According to r²SCAN, Pb2As3O6Br (P21/m) has a highest phonon frequency of 787 cm-1, a highest longitudinal phonon frequency at gamma of 784 cm-1, a mean phonon frequency of 280 cm-1, a Debye temperature of the mean phonon frequency of 537 K, a widest phonon gap of 54 cm-1 and a zero point energy of 52.1 meV/atom.
At the r2SCAN+rVV10 level, Ga2AlTe3 (C2/m) shows a highest phonon frequency of 383 cm-1, a highest longitudinal phonon frequency at gamma of 382 cm-1, a mean phonon frequency of 152 cm-1, a Debye temperature of the mean phonon frequency of 291 K, a widest phonon gap of 50 cm-1 and a zero point energy of 28.2 meV/atom.
At the r2SCAN+rVV10 level, Rb4La3CeSe8 (R-3m) shows a highest phonon frequency of 193 cm-1, a highest longitudinal phonon frequency at gamma of 193 cm-1, a mean phonon frequency of 107 cm-1, a Debye temperature of the mean phonon frequency of 204 K, a widest phonon gap of 0 cm-1 and a zero point energy of 19.8 meV/atom.
At the r²SCAN level, Sr2InReO6 (P21/c) (remark: may be too low, without LO-TO splitting) shows a highest phonon frequency of 789 cm-1.
At the r²SCAN level, NbP4O12 (C2/c) shows a highest phonon frequency of 1377 cm-1, a highest longitudinal phonon frequency at gamma of 1371 cm-1, a mean phonon frequency of 536 cm-1, a Debye temperature of the mean phonon frequency of 1029 K, a widest phonon gap of 120 cm-1 and a zero point energy of 99.8 meV/atom.
According to r2SCAN+U, Ba2TaWO6 (Fm-3m) has a highest phonon frequency of 802 cm-1, a mean phonon frequency of 303 cm-1, a Debye temperature of the mean phonon frequency of 580 K, a widest phonon gap of 111 cm-1, a zero point energy of 56.3 meV/atom and an isochoric specific heat at 298 K of 0.276 J/(g K).
According to r2SCAN+U, Ti2(SO4)3 (P-1) has a highest phonon frequency of 1281 cm-1, a highest longitudinal phonon frequency at gamma of 1279 cm-1, a mean phonon frequency of 517 cm-1, a Debye temperature of the mean phonon frequency of 992 K, a widest phonon gap of 324 cm-1 and a zero point energy of 96.1 meV/atom.
At the r²SCAN level, Na2UTeO7 (Ama2) shows a highest phonon frequency of 852 cm-1, a highest longitudinal phonon frequency at gamma of 852 cm-1, a mean phonon frequency of 337 cm-1, a Debye temperature of the mean phonon frequency of 647 K, a widest phonon gap of 51 cm-1 and a zero point energy of 62.8 meV/atom.